TaSi₄C₅ [P3m1] by GFN1-xTB (tight binding) → volume 11.8 Å³ per atom
Mg2ZrTiO6 [Fm-3m] by SevenNet-l3i5 (machine-learned potential) → volume 12.7 Å³ per atom